First-principles data

| Compound | Space group | Case | Functional | Remark | Result |
|---|---|---|---|---|---|
| CSi7 | Amm2, #38 | neutral Si-on-C antisite, 32-atom simulation cell | r2SCAN | - | average DOS within approximately ±0.4 eV of the Fermi level 0.056 states/eV per atom |
| IrWO5 | Amm2 | - | r²SCAN+rVV10 | - | average DOS within approximately ±0.4 eV of the Fermi level 0.250 states/eV per atom |
| alpha-Ti | - | - | PBE | - | average DOS within approximately ±0.4 eV of the Fermi level 1.257 states/eV per atom |
| hafnium niobium nitride (Hf3Nb5N8) | Pmm2, #25 | - | PBEsol | - | average DOS within approximately ±0.4 eV of the Fermi level 0.308 states/eV per atom |
| NaTl-type LiAl | - | Zn-on-Al substitution, doped with 12.5% zinc | PW91 | doubtful | average DOS within approximately ±0.4 eV of the Fermi level 0.170 states/eV per atom |
| Sn-In compound Sn3In | Pm-3m, #221 | - | PBE | doubtful | average DOS within approximately ±0.4 eV of the Fermi level 0.558 states/eV per atom |
| ordered Ti0.5Zr0.5N | R-3m, #166 | F-on-N substitution, substituted fraction x = 1/14 | PBE | - | average DOS within approximately ±0.4 eV of the Fermi level 0.419 states/eV per atom |
| Ti2AlC MAX phase | P63/mmc | neutral Al vacancy, 32-atom cell | PBE | - | average DOS within approximately ±0.4 eV of the Fermi level 0.517 states/eV per atom |
| pyrite-type PdSb2 | - | - | WC | - | average DOS within approximately ±0.4 eV of the Fermi level 0.338 states/eV per atom |
| ordered Hf0.25Zr0.5Ti0.25Si | Pm, #6 | - | PBE | - | average DOS within approximately ±0.4 eV of the Fermi level 0.343 states/eV per atom |
| Tl2CO | P3m1, #156 | F-on-O substitution, substituted fraction x = 1/9 | PBEsol | - | average DOS within approximately ±0.4 eV of the Fermi level 0.218 states/eV per atom |
| W3GeSi5 | Cm, #8 | - | PBEsol | - | average DOS within approximately ±0.4 eV of the Fermi level 0.152 states/eV per atom |
| TaMoS2Se2 | P3m1, #156 | - | r²SCAN+rVV10 | - | average DOS within approximately ±0.4 eV of the Fermi level 0.341 states/eV per atom |
| Ti2Nb2CN3 | Pmmm, #47 | - | PBEsol | - | average DOS within approximately ±0.4 eV of the Fermi level 0.412 states/eV per atom |
| Cd4Mg2S3Se3 | P-3m1, #164 | Ag-on-Cd substitution (next to 3 S and 3 Se), doped with 8.33% silver | r2SCAN | doubtful | average DOS within approximately ±0.4 eV of the Fermi level 0.142 states/eV per atom |
| Ta | Im-3m | - | PBE | - | average DOS within approximately ±0.4 eV of the Fermi level 1.299 states/eV per atom |
| yttrium bismuth oxide (Y2BiO2) | I4/mmm, #139 | F-on-O substitution, at a (001) biaxial strain of -0.75% (ordered structure's axes), site fraction 1/10 | PBE | - | average DOS within approximately ±0.4 eV of the Fermi level 0.117 states/eV per atom |
| D023 HfAl3 | I4/mmm, #139 | Nb-on-Hf substitution, doped with 12.5% niobium | PBEsol | - | average DOS within approximately ±0.4 eV of the Fermi level 0.294 states/eV per atom |
| ordered InP0.5Sb0.5 | R3m, #160 | Sn-on-Sb substitution, substituted fraction x = 1/7 | PBE | - | average DOS within approximately ±0.4 eV of the Fermi level 0.134 states/eV per atom |
| ordered GaSb0.75P0.25 | P-43m, #215 | - | PBE | doubtful | average DOS within approximately ±0.4 eV of the Fermi level 0.044 states/eV per atom |
| TiV3O8 | P2/m | P substituting for O (site 3 of 4), 6.25% P | vdW-DF2 | - | average DOS within approximately ±0.4 eV of the Fermi level 0.445 states/eV per atom; electron spin polarization in an energy window around E_F 92.27 %; net spin magnetic moment per cell 11 μB; maximum local spin moment 2.105 μB |
| Zr6VTe2 | P-62m | - | r2SCAN | - | average DOS within approximately ±0.4 eV of the Fermi level 0.816 states/eV per atom |
| Zr2W2C3 | R3m | - | r²SCAN+D3(BJ)-ATM+SOC | - | average DOS within approximately ±0.4 eV of the Fermi level 0.368 states/eV per atom |
| zirconium molybdenum carbide (Zr4MoC5) | R-3m, #166 | neutral missing Zr atom (site 1 of 2), 30-atom simulation cell | PBE | - | average DOS within approximately ±0.4 eV of the Fermi level 0.287 states/eV per atom |
| calcium palladium silicide (CaPd2Si2) | Fmmm, #69 | - | r2SCAN | - | average DOS within approximately ±0.4 eV of the Fermi level 0.477 states/eV per atom |
| HfSiTe | P4/nmm, #129 | - | PBE+rVV10L | - | average DOS within approximately ±0.4 eV of the Fermi level 0.230 states/eV per atom |
| titanium vanadium aluminum carbide (TiV3Al2C2) | P3m1, #156 | neutral Al-on-vanadium antisite (site 1 of 3), 32-atom simulation cell | revPBE | - | average DOS within approximately ±0.4 eV of the Fermi level 0.487 states/eV per atom |
| Co-Cu compound CoCu4 | C2/m, #12 | Ni-on-Cu substitution (next to 2 Co and 10 Cu), doped with 12.5% nickel | PBEsol | - | average DOS within approximately ±0.4 eV of the Fermi level 0.794 states/eV per atom; electron spin polarization in an energy window around E_F -53.02 %; net spin magnetic moment per cell 3.191 μB; maximum local spin moment 1.488 μB |
| iridium phosphide (Ir2P) | Fm-3m, #225 | As-on-P substitution, substituted fraction x = 1/8 | optB88-vdW | - | average DOS within approximately ±0.4 eV of the Fermi level 0.338 states/eV per atom |
| titanium platinum sulfide (TiPtS4) | P-3m1, #164 | - | SCAN | - | average DOS within approximately ±0.4 eV of the Fermi level 0.180 states/eV per atom |
| europium copper arsenide (EuCuAs) | P63/mmc, #194 | neutral missing As atom, 24-atom simulation cell | LDA | doubtful | average DOS within approximately ±0.4 eV of the Fermi level 1.351 states/eV per atom; electron spin polarization in an energy window around E_F 74.11 % |
| Ti2CN | Pmmn | - | LDA | - | average DOS within approximately ±0.4 eV of the Fermi level 0.294 states/eV per atom |